crystal  space group  case  method  DOS near E_F (about ±0.2 eV) [states/eV per atom]
Hf4TiC2N3  Immm  (010) slab, 9.0 Å film  TM  0.236
Sc2SiTe  R-3m  (10-10) slab, 5.7 Å film  LDA  1.025